Simulation summary

Within DFT-r2SCAN, Tl2MoO4 (C2) (remark: signs depend on the cell's orientation) is found to have an electro-optical coefficient r52 of 0.67 pm/V and an electro-optical coefficient r41 of 0.51 pm/V.